Calculated properties

We ran r2SCAN+rVV10 on Ra2PbSe3 (Immm, No. 71) and found that its electron m* (∥ b) is 0.095 m0 and its effective electron mass in the a direction is 1.6 m0. We ran r²SCAN on Al2(HPO3)3·4H2O (P21, No. 4) and found that its electron m* (∥ b) is 0.96 m0, its electron effective mass along a direction 8° from [100] is 1.2 m0 and its electron effective mass at 8° from c* is 8.2 m0. We ran r2SCAN+rVV10 on InPS4 (P21/c, No. 14) and found that its electron m* (∥ b) is 0.59 m0, its electron effective mass at 2° from c* is 0.67 m0 and its electron effective mass along a direction 2° from [100] is 1.2 m0. We ran r²SCAN on CaPdIO6 (P-31c) and found that its electron mass m* in the basal (ab) plane is 4.0 m0. When Tl2YScTe4 (P2/m, No. 10) is calculated with r2SCAN+rVV10, the effective electron mass in the a direction is 0.54 m0, the electron m* (∥ b) is 0.64 m0 and the out-of-plane (⊥ ab) electron effective mass m* is 24 m0. When La4Ti3O12 (P-1, No. 2) is calculated with r²SCAN, the electron m* (∥ b) is 0.60 m0 and the effective electron mass in the a direction is 0.85 m0. We ran r²SCAN on CaAcAsH2 (Cmcm) and found that its electron m* (∥ b) is 0.25 m0, its effective electron mass in the a direction is 0.44 m0 and its c-axis electron effective mass is 0.44 m0. We ran r²SCAN on KFe2S3 (Cmcm, No. 63) and found that its c-axis electron effective mass is 11 m0, its effective electron mass in the a direction is 18 m0 and its electron m* (∥ b) is 24 m0. When Li6CoOF6 (C2/m) is calculated with r2SCAN+U, the electron m* (∥ b) is 2.0 m0 and the c-axis electron effective mass is 9.6 m0. When AuAsSe4 (P-1) is calculated with r2SCAN+rVV10, the electron effective mass along a direction 19° from [001] is 0.47 m0, the conduction-band effective mass at 26° from [1−11] is 0.74 m0 and the conduction-band effective mass at 11° from [110] is 1.0 m0. We ran r2SCAN+U on Li3WF7 (R3m, No. 160) and found that its electron mass m* in the basal (ab) plane is 2.9 m0 and its c-axis electron effective mass is 1.9 m0. We ran r²SCAN on fergusonite-type SmTaO4 and found that its electron effective mass along a direction 14° from [001] is 0.95 m0, its electron m* (∥ b) is 1.5 m0 and its electron effective mass at 14° from the normal to the bc plane is 1.7 m0. We ran r²SCAN on LiSnF3 (R3m, No. 160) and found that its electron mass m* in the basal (ab) plane is 0.56 m0 and its c-axis electron effective mass is 0.59 m0. When NbOF3 (P-421m, No. 113) is calculated with r2SCAN+rVV10, the electron mass m* in the basal (ab) plane is 11 m0 and the c-axis electron effective mass is 0.47 m0. We ran r²SCAN on Li4CuOsO6 (C2, No. 5) and found that its conduction-band effective mass at 4° from [101] is 1.3 m0, its electron m* (∥ b) is 3.7 m0 and its conduction-band effective mass at 3° from [10−1] is 6.5 m0. We ran r2SCAN+U on FeSeO4·H2O (C2/c) and found that its electron effective mass at 13° from the normal to the bc plane is 0.53 m0, its electron m* (∥ b) is 0.54 m0 and its electron effective mass along a direction 13° from [001] is 0.61 m0. We ran r2SCAN+rVV10 on YAuSnSeS2 (Cmcm, No. 63) and found that its electron m* (∥ b) is 0.21 m0, its effective electron mass in the a direction is 0.33 m0 and its c-axis electron effective mass is 1.9 m0. When C14H20O2S (P1, No. 1) is calculated with r2SCAN+rVV10, the electron effective mass along a direction 2° from [100] is 3.0 m0. When Na2TiSiS5 (Cmc21, No. 36) is calculated with r²SCAN, the effective electron mass in the a direction is 0.79 m0 and the c-axis electron effective mass is 6.8 m0. When FrCuS (Cmcm, No. 63) is calculated with r2SCAN+rVV10, the c-axis electron effective mass is 0.18 m0, the effective electron mass in the a direction is 0.76 m0 and the electron m* (∥ b) is 1.2 m0. We ran r2SCAN+rVV10 on PtSe2Cl2 (C2/m, No. 12) and found that its electron effective mass along a direction 8° from [001] is 0.90 m0, its electron m* (∥ b) is 0.95 m0 and its electron effective mass at 8° from the normal to the bc plane is 3.5 m0. We ran r²SCAN on KCrSe2 (R-3m, No. 166) and found that its electron mass m* in the basal (ab) plane is 0.43 m0 and its c-axis electron effective mass is 0.87 m0. When C12H8CuIN2 (P-1, No. 2) is calculated with r2SCAN+rVV10, the electron effective mass at 2° from the b axis is 1.4 m0, the electron effective mass along a direction 19° from [001] is 6.3 m0 and the electron effective mass at 17° from the normal to the bc plane is 11 m0. When RbWBr6 (C2/c, No. 15) is calculated with r2SCAN+U+rVV10, the electron effective mass along a direction 6° from [100] is 1.9 m0, the electron m* (∥ b) is 2.9 m0 and the electron effective mass at 6° from c* is 5.3 m0. When BaLa2In2S7 (Pbam, No. 55) is calculated with r²SCAN, the c-axis electron effective mass is 0.24 m0, the electron m* (∥ b) is 0.29 m0 and the effective electron mass in the a direction is 0.34 m0. We ran r2SCAN+U on Na4LiVCl8 (Cmmm) and found that its effective electron mass in the a direction is 17 m0 and its c-axis electron effective mass is 34 m0. We ran r²SCAN on Na4BiIn3S8 (R-3m) and found that its electron mass m* in the basal (ab) plane is 0.41 m0 and its c-axis electron effective mass is 0.58 m0. When RbCuAuCl6 (P1, No. 1) is calculated with r2SCAN+rVV10, the conduction-band effective mass at 20° from [111] is 8.6 m0, the conduction-band effective mass at 24° from [1−1−1] is 11 m0 and the conduction-band effective mass at 5° from [01−1] is 47 m0. When CaSiCl (R-3m) is calculated with r2SCAN+rVV10, the electron mass m* in the basal (ab) plane is 0.20 m0 and the c-axis electron effective mass is 28 m0. When Ba3ScBi3 (Cmce, No. 64) is calculated with r2SCAN+rVV10, the electron m* (∥ b) is 1.7 m0, the c-axis electron effective mass is 2.0 m0 and the effective electron mass in the a direction is 3.5 m0. When C12H18 (R-3) is calculated with r2SCAN+rVV10, the electron mass m* in the basal (ab) plane is 3.2 m0 and the c-axis electron effective mass is 7.2 m0. We ran r²SCAN on LiBi3O4I2 (Amm2) and found that its electron m* (∥ b) is 0.37 m0, its effective electron mass in the a direction is 0.52 m0 and its c-axis electron effective mass is 1.8 m0.